formula & system & functional & remark & reaction energy of filling the O vacancy (negative if favourable) (from ½N2, charge 0 when empty and -1 when filled, Fermi level at the conduction band minimum) [eV] & reaction energy of filling the O vacancy (negative if favourable) (from ½N2, charge +2 when empty and -1 when filled, Fermi level at the conduction band minimum) [eV] \\
\hline
nitrogen incorporated in place of oxygen in an amorphous InGaZnO$_4$ network quenched at 270 kelvin per picosecond & in place of an O atom that was bonded to two Zn (1.87, 1.98 Å) and two In (2.08, 2.22 Å) & r2SCAN & a learned potential made the glass; not checked against measurements, and a related check on crystals missed; one site in one model & 0.40 & 0.23 \\